DFT results

## the aqueous cleavage of the Ge-Ge bond of Ge(GeH3)(OH)2-GeH3 (a cluster model of germanium) by H3PO4, 3 further explicit waters, etchant at 1 mol/L, associative path
ωB97M-V/C-PCM//B3LYP-D4 results
remark: this method missed its lab check; ωB97M-V's barriers for Ge and SiGe are far above those from measured etch rates
Gibbs free energy barrier at 25 °C (largest rise from the reactants or any preceding minimum): 143.9 kJ/mol
log10 of the per-bond transition state theory rate in s⁻¹ at 25 °C in 1 M etchant: -12.4

## one adsorbed Rh atom at an A-type step (square microfacet) of Rh(111) with an alternating Rh–Mn step edge
RPBE results
remark: the same calculation in r2SCAN+rVV10 missed its lab check on barriers; the adatom is metastable, as it's lower once it enters or rearranges the surface; the added element's arrangement is assumed
energy barrier for adatom hops across the upper terrace: 0.157 eV
E_a for hopping along the step foot: 0.747 eV

## an O vacancy holding one H in amorphous InGaZnO4 of low density (5.53 g/cm³), mean over 3 sites with 1 Ga + 2 Zn around the site
DFT-HSE06 results
remark: a learned potential made the glass; not checked against measurements; leaves out levels buried in the valence band; some of its traps are shallow in r2SCAN, and may ionise in a larger cell
E_d − E_C (filled KS defect level), q = -1: -1.00 eV

## amorphous 2:1:1 indium-gallium-zinc oxide, O atom (bonded to 2 In and 1 Ga at 1.84 to 2.17 Å), defect-free, quenched sample 7
DFT-r2SCAN results
remark: such values missed their lab check; a learned potential made the glass; the sign means little, as η is near 1
electric quadrupole coupling constant C_Q of the O-17 nucleus: -4.65 MHz
quadrupole asymmetry parameter η: 0.93

## β-Si3N4(0001) with 6.0 NH2 and 6.0 NH per nm², etch step (*N)2SiF2 + NH3(g) → (*N)SiF2(NH2) + *NH (NH3 breaking the Si-N back bond; once the site has reacted with 1 HF; the site also has a dative bond to *NH2), 1.50 nm² cell
RPBE//r2SCAN+rVV10 results
remark: r2SCAN+rVV10 missed its lab check on barriers
activation energy from the adsorbed state: 1.76 eV
apparent activation barrier relative to the separated reactants: 1.66 eV

## silicon-I, substitutional oxygen atom (O_Si), in its lowest form at each charge
DFT-HSE06 results
Fermi level above E_V at which the stable charge state changes between +1 and 0, for a hydrostatic volume change of +1.5%: 0.131 eV
CTL (+1/0) from the valence band edge at +1% strain, [110] uniaxial loading, most favourable orientation: 0.015 eV

## heavily doped InGaZnO4 (R3m) in which 3.1×10²¹ silicon atoms per cm³ replace 25% of the indium atoms, crystal with Ga and Zn in separate layers, periodic array of neutral dopants, at the undoped r2SCAN lattice, no spin-orbit coupling
HSE06 on r2SCAN geometries results
remark: not checked against measurements
change in VBM energy due to doping, with the host atom cores as reference: 0.117 eV
band-unfolding weight of the VBM state: 92 %
percentage contribution of silicon to the valence band maximum (VBM): 0.0 %
CBM shift upon doping, with host-core alignment: -0.458 eV
conduction-band-edge spectral weight after doping: 94 %
CBM weight on Si: 3.9 %

## loss of one H atom from adsorbed CH3CHCH2 to the Al/Ni-terminated NiAl(110) surface, leaving CH3CHCH* and H*
rev-vdW-DF2 results
C-H bond length in the transition state (breaking bond): 1.78 Å
magnitude of the imaginary frequency at the transition state in the rigid-slab approximation: 716 cm⁻¹
total net Bader charge of the adsorbed species in the TS geometry: -0.71 e
ZPE correction to E_a,fwd: -0.17 eV